PET-OMAD-S+D3(BJ) (machine-learned potential) run on IBr3 in P-1, no. 2, at 2 GPa finished: lowest optical phonon at the zone centre (negative if imaginary) = 46.56 cm⁻¹
HSE06 run on Hf4Cr in I4/m, no. 87 finished: lowest optical phonon at the zone centre (negative if imaginary) = 53.26 cm⁻¹
HSE06 run on GaIn2BAs4 in P3m1 finished: lowest optical phonon at the zone centre (negative if imaginary) = 37.43 cm⁻¹
PET-OMAD-S (machine-learned potential) run on Zn2STe in I-42d finished: lowest optical phonon at the zone centre (negative if imaginary) = 63.64 cm⁻¹
PBEsol run on Ba4Hf3O10 in I4/mmm, no. 139, at 8 GPa finished: lowest optical phonon at the zone centre (negative if imaginary) = 50.46 cm⁻¹, mean electronic relative permittivity = 4.666, long-wavelength refractive index (mean over directions) = 2.160, birefringence (extraordinary less ordinary index) = 0.015
PBEsol run on In2Al5P3Bi4 in R3m, no. 160 finished: lowest optical phonon at the zone centre (negative if imaginary) = 15.82 cm⁻¹
PBEsol run on In2GaBi3 in I-4m2, no. 119 (remark: metallic, and in good metals electrons carry most of the heat; the lattice part leaves out scattering by electrons, so may be too high) finished: lowest optical phonon at the zone centre (negative if imaginary) = 22.91 cm⁻¹, mean lattice thermal conductivity at 300 K = 3.043 W/(m K), lattice thermal conductivity across the c axis at 300 K = 3.277 W/(m K), lattice thermal conductivity along the c axis at 300 K = 2.575 W/(m K), mean lattice thermal conductivity at 300 K with a single isotope of each element = 3.047 W/(m K)
PBEsol run on Li2GeSeTe in P21/m, no. 11 finished: lowest optical phonon at the zone centre (negative if imaginary) = 38.69 cm⁻¹